DFT results

1. N2H4* → 2 NH2* on (CH3)3CN-precovered Mo(110) (1.7 (CH3)3CN/nm²), in-plane cell area 1.75 nm²: harmonic transition-state theory on RPBE//rev-vdW-DF2 (remark: any barrier to entering the layer is left out) log₁₀ of the reaction probability per gas-surface collision at 300 °C, without blocking by the layer 0.0